Calculated properties

[GGA-PBE] cubic disodium selenide [Fm-3m, No. 225], on the lattice of Na2S: directional harmonic mean hole mass ⟨1/mh*⟩⁻¹ = 0.725 m_e
[GGA-PBEsol] cubic sodium trifluorozincate [Pm-3m, No. 221] (remark: doubtful): directional harmonic mean hole mass ⟨1/mh*⟩⁻¹ = 1.083 m_e